Simulation summary

a bilayer of H-WSeTe (Te-W-Se from the bottom) on H-WSeTe (Se-W-Te from the bottom) in AbA AcA stacking (stacking listed bottom to top, anions in uppercase) was studied in rev-vdW-DF2 (remark: not checked against measurements; sensitive to the choice of valence shells), where its ΔE_tot w.r.t. AbA BaB stacking equals 92.62 meV per unit cell and its vertical separation between the closest atomic planes of neighboring layers equals 4.139 Å.